First-principles data

| Crystal | Symmetry | Case | Theory | Remark | Result |
|---|---|---|---|---|---|
| C on Si's site near the interface of Al2O3 on 4H-SiC(0001) | - | 1.0 Å into the 4H-SiC from interface 1, the Si face, (0001), of 4H-SiC against Al2O3, at a site bonded to 3 C + 1 O | r²SCAN | one site in one model; includes a wider rearrangement of the stack; not converged with the cell's size; an unsure charge correction; the same calculation in HSE06 missed its lab check | defect level (0/-2) above E_V of 4H-SiC 2.11 eV |
| gas-phase reaction MoO2(acac)2 + C6H5OH → MoO(OC6H5)(acac)2(OH) | - | second reactant: a molecular model of a phenolic hydroxyl; surface modeled: an oxidised carbon mask, or a resist; acac: acetylacetonate | ωB97X-V | - | charge on the molybdenum centre in the product by Hirshfeld partitioning 1.00 e |
| (2×1)-reconstructed Ge(100) surface with each dimer atom capped by one H | - | O atom (in HO3Ru; bonded to Ru) of reacted RuO4 (split into GeHO3Ru (with GeH from the slab, on Ge) and O (on Ge)), coverage 0.78 per nm² | r2SCAN ΔSCF on r2SCAN+rVV10 geometries | not checked against measurements; other products may be lower; less sure, as electrons probably drifted into a level that the hole pulls down | E_B(O 1s) − E_B(O 1s, O bonded to Ru in RuO4 gas) -4.22 eV; final-state term of ΔBE(O 1s) vs. gas-phase RuO4 (reference O bonded to Ru) -3.43 eV |
| amorphous In-Ga-Zn oxide (In:Ga:Zn = 2:3:1) | - | hydroxyl's O at interstitial H (charge -1; with two electrons trapped on metals) | HSE06 ΔSCF on r2SCAN geometries | a learned potential made the glass; without the cell's charged background, about 0.2 eV higher per unit of positive charge; some sites may ionize in a larger cell; some sites aren't minima in HSE06; some sites include a lasting rearrangement of the glass; most sites are probably less stable than at charge +1 | O 1s BE shift vs. the defect-free film's O mean (average of the 3 sites with 3 In as bonded neighbors) 0.85 eV; average O 1s binding energy of the 7 sites bonded to 1 In and 1 Ga minus the average for O in the defect-free film 0.64 eV; average O 1s binding energy of the 3 sites bonded to 1 In and 1 Zn minus the average for O in the defect-free film 0.59 eV |
| amorphous In-Zn oxide (In:Zn = 1:1) | - | In atom (bonded to 5 O at 2.10 to 2.22 Å) (the higher in coupling of 2 such), defect-free, quenched sample 7 | r²SCAN | such values missed their lab check, which had only other elements; a learned potential made the glass | quadrupole coupling constant C_Q of ¹¹⁵In 228 MHz; asymmetry parameter of the nuclear quadrupole interaction 0.50 |
| amorphous In-Zn oxide (In:Zn = 1:5) | - | O atom (neighbours Zn at 1.95 Å (which has 4 O), Zn at 1.96 Å (4 O), Zn at 2.06 Å (4 O), Zn at 2.10 Å (4 O)), defect-free, quenched sample 2, 1 eV broadening, energy scale calibrated to ZnO's measured peak | r2SCAN with a full core hole | not checked against measurements; a learned potential made the glass | O K-edge absorption cross section at the 1st of 4 peaks 1.17 Mb; O K-edge absorption cross section at the 2nd of 4 peaks 1.03 Mb; O K-edge NEXAFS cross section at the 3rd of 4 maxima 0.43 Mb; O K-edge XAS peak cross-section (peak 4 of 4) 0.42 Mb |
| amorphous In-Ga oxide (In:Ga = 2:1) | - | O atom (bonded to 3 In and 1 Ga; 2.79 Å from the defect) at an O vacancy with one H 2.8 Å away (charge -1; as H on metal; the missing O was bonded to 2 In and 2 Ga; the metals nearest to the vacant site are In at 1.8 Å, Ga at 1.9 Å, In at 2.2 Å, Ga at 2.5 Å and Ga at 3.6 Å) | HSE06 on r2SCAN geometries | such values missed their lab check; a learned potential made the glass; metals trap two of the electrons, and in HSE06 such forms are almost never as stable as charge +1; includes a lasting rearrangement of the glass | ¹⁷O NMR quadrupolar coupling parameter C_Q -2.80 MHz |
| non-crystalline HfO2 carrying 6.7 fluorine atoms per nm² of surface | - | F atom (bonded to 2 Hf of the surface) of reacted XeF2 (split into Xe (with no bond to the surface) and 2 × F (on Hf)), coverage 0.84 per nm² | r2SCAN ΔSCF on r2SCAN+rVV10 geometries | not checked against measurements; one small patch, and a learned potential made the glass; the surface is metastable, as it has a lower form; other products may be lower | E_B(F 1s) − E_B(F 1s, F bonded to Xe in XeF2 gas) 0.22 eV; ΔBE_initial(F 1s) vs. F bonded to Xe in XeF2(g) 1.25 eV; final-state term of ΔBE(F 1s) vs. gas-phase XeF2 (reference F bonded to Xe) -1.03 eV |
| alpha-quartz silica | - | aluminum-nitrogen pair (AlSi–NO), in its lowest form at each charge | DD-r2SCAN | the supercell may bias an open shell's anisotropy; depends on the cell's size; not checked against measurements | biaxial strain coefficient of the formation energy ((001) plane, tensile strain positive) in charge state +1, Fermi energy at the valence-band maximum -38 meV/%; minimum ∂E_form/∂ε over orientations, uniaxial tension along [100] with lateral relaxation, charge state +1, Fermi level at E_v -105 meV/%; maximum strain derivative of the defect formation energy over orientations, uniaxial tension along [100], charge state +1, Fermi level at the VBM 78 meV/% |
| Al2O3 on GaN(0001) | - | O atom (bonded to 3 Al at 1.77 to 1.99 Å; 2.5 Å from the defect's centre; 4.2 Å into the amorphous Al2O3 from the interface at the N face (000-1) of GaN) at interstitial H (charge -1; 4.2 Å into the amorphous Al2O3 from the interface at the Ga face (0001) of GaN) in a stack | r2SCAN ΔSCF on HSE06 geometries | atoms' shifts narrowly missed their lab check; one small model of the interface; the glass has partly ordered | O 1s chemical shift from the average binding energy in the bulk-like region of the amorphous Al2O3 in the absence of the defect -1.07 eV |
| baddeleyite (zirconium dioxide) | - | antimony dopant on a zirconium site (SbZr), net spin 0 μB at charge +1 and 1 μB at charge 0 | HSE | one charge is never the lowest (negative U); such energies were too low in their lab check | vertical optical emission energy, conduction band to defect, charge +1 before capture 0.33 eV; E_opt (vertical), electron photoionization to the conduction band from charge 0 3.21 eV |
| tetragonal rutile tin dioxide | - | cobalt dopant on a tin site (CoSn), charge +1, spin 1, about C2v symmetry, nucleus: O with 1 Co at 1.91 Å and 2 Sn at 2.09 to 2.11 Å, 1.91 Å from the atom with the most spin, mean of 4 alike | PBEsol on HSE06 geometries | the ground state is unsure; another electronic state than HSE06's; not a gapped ground state in this method | ¹⁷O Fermi contact term -2.85 MHz; ¹⁷O anisotropic HFCC A_aniso (A∥ = A_iso + 2A_aniso) -8.15 MHz; oxygen-17 quadrupole coupling constant (QCC) 6.52 MHz; site spin magnetisation (Voronoi-cell integration) 0.079 electrons |
| Si vacancy near the HfSiO4/Si(001) interface | - | 3.1 Å into the Si from interface 1, the upper (001) face of Si against HfSiO4, at a site bonded to 4 Si | r²SCAN | one site in one model; one charge is only metastable; includes a wider rearrangement of the stack; the defect moves or rebonds away from this site; the same calculation in HSE06 missed its lab check | energy of the 0/-1 charge transition level above the valence-band maximum of silicon 1.03 eV |
| β-gallium(III) oxide | C2/m, #12 | indium-sulfur pair (InGa–SO), charge +1, spin 1/2, on the O site with 3 Ga at a mean 1.91 Å and the Ga site with 6 O at a mean 2.00 Å, about C1 symmetry, nucleus: O with 3 Ga at 1.88 to 2.06 Å and 1 In at 2.18 Å, 3.05 Å from the atom with the most spin | DD-PBE0 on HSE06 geometries | this charge is never the stable one | ¹⁷O Fermi contact term -11.6 MHz; ¹⁷O anisotropic HFCC A_aniso (A∥ = A_iso + 2A_aniso) -4.28 MHz; oxygen-17 quadrupole coupling constant (QCC) -2.14 MHz; site spin magnetisation (Voronoi-cell integration) 0.024 electrons |
| Ag(111) slab, initially bare, with Br surface coverage of 13.9 atoms per square nanometre | - | reaction HBr(g) → Br(surface) + 1/2 H2(g), 0.86 nm² cell | RPBE//r2SCAN+rVV10 | r2SCAN+rVV10 missed its lab check; a rebuilt layer, which a real surface needn't reach | mean energy change of the reaction on going from zero to this coverage -0.30 eV |
| amorphous Ti38B25N37 with one added Re atom | - | relaxed from the largest voids, mean over sites | r²SCAN | a learned potential made the glass | electrons lost by Re at its resting site (Bader analysis) 0.27 e; Bader volume of Re at its equilibrium site 16.9 Å³; Re magnetic moment at the energy minimum 0 μ_B; separation of the rhenium atom from its closest neighbor in the relaxed state 2.07 Å |
| InGaAs2 | - | recoiling Ga atom, CuAu-ordered zinc blende structure, bonded to 4 As, 144-atom cell at 0 K, kicked along [-0.41 -1 -0.02], 41° from pointing at a bonded neighbour, on a line that passes 1.3 Å from the As atom 4.7 Å ahead, one trajectory after a recoil of 24.8 eV | HSE06 on r2SCAN geometries | not checked against measurements | highest potential energy of any trajectory frame, referenced to the ideal crystal 18.84 eV |
| bilayer of GaSe-type GaInTe2 (Te-Ga-In-Te from the bottom) midway between AbbA BccB and AbbA CaaC stacking | - | sites lettered from the bottom, anions in capitals | HSE06-D3(BJ) on r2SCAN+rVV10 geometries | not checked against measurements | change in electrostatic potential from the bottom vacuum to the top vacuum -222.9 mV |
| Ta(CH2)(CH3)* on the N-terminated ε-TaN(10-11) surface | - | - | rev-vdW-DF2 | this method missed its lab check; some starts fell apart, so it may be short-lived | formation energy w.r.t. Ta(s) + CH4(g) + H2(g) 0.65 eV |
| amorphous 1:3:2 indium-gallium-zinc oxide | - | O atom (bonded to 1 In, 1 Ga and 1 Zn; 3.19 Å from the defect) at an O vacancy holding one H (charge -1; as H on metal; the missing O was bonded to 2 In, 1 Ga and 1 Zn; nearest metals Ga at 2.1 Å, In at 2.2 Å, Zn at 2.2 Å, In at 2.4 Å and Zn at 3.2 Å) | LAK on r2SCAN geometries | such values missed their lab check; a learned potential made the glass; it may ionize in a larger cell; metals trap two of the electrons, and in HSE06 such forms are almost never as stable as charge +1 | ¹⁷O NMR quadrupolar coupling parameter C_Q 3.78 MHz |
| bare molybdenum (110) substrate | - | band of the symmetric Mo-C stretch of CH bonded to two C and Mo (mixed with the symmetric Mo-C stretch of CH bonded to two C and two Mo; one mode per cell) at the reacting site after the step C5H5* → C5H4* + H* (earlier: Cp is adsorbed alone), 1.1 nm² cell | rev-vdW-DF2 | such values missed their lab check in r2SCAN+rVV10; the product may have lower forms | harmonic vibrational wavenumber ν̃ 349 cm⁻¹ |
| pristine (100) facet of MgO | - | one impact of a neutral 35 eV Ar atom, incident along the normal, aimed at a point 0.1 Å from the middle of the widest gap between the top atoms, on a line that passes 1.40 Å from O at the top and 1.45 Å from Mg at the top, slab at 0 K, depths below the host's highest atom, negative above it | r2SCAN molecular dynamics | the total energy wasn't well conserved; one trajectory, not a mean | projectile's kinetic energy 1 fs into the simulation 35.05 eV; projectile's kinetic energy 6 fs into the simulation 35.06 eV; projectile's kinetic energy 11 fs into the simulation 34.80 eV; projectile's kinetic energy 16 fs into the simulation 33.04 eV; projectile's kinetic energy 21.4 fs into the simulation 25.41 eV; projectile's kinetic energy 25.1 fs into the simulation 16.37 eV |
| an O vacancy with added N near the interface of amorphous La2O3 on amorphous SiO2 | - | 1.8 Å into the amorphous La2O3 from interface 1 | HISS | one site in one model; a metastable level in HSE06; the passivant doesn't stay bonded at the defect; includes a wider rearrangement of the stack; an unsure charge correction; the same calculation in HSE06 missed its lab check | E_t − E_v (+3/+2), a-La2O3 2.58 eV |
| reaction Ir(cod)(Cp)* → Ir(cyclo[CCHCHCHCH])(cod)* + H* on Ir(111) precovered with 1.2 (Cp) per nm² | - | 1.61 nm² cell, cod: 1,5-cyclooctadiene | RPBE//rev-vdW-DF2 | it binds differently on the clean surface | coverage-induced shift of the transition-state energy from its clean-surface value, both relative to the gas phase 0.58 eV |